DFT results

SnMgSe2 in Pmmn
functional: rev-vdW-DF2
median energy of the optical transitions: 2.349 eV

InTe-I, under uniaxial strain of +1.6% in the [001] direction
functional: SCAN
median energy of the optical transitions: 3.160 eV